Calculated properties

compound	symmetry	case	theory	Sn isomer shift δ (vs. CaSnO3 or SnO2) [mm/s]	quadrupole splitting (QS) at the Sn site [mm/s]	V_zz at the Sn nucleus [×10²¹ V/m²]	η_Q(Sn)
Ag2SnAsS4	P1	Sn-119 Moessbauer spectrometry	DFT (r2SCAN)	2.84	0.68	-7.94	0.48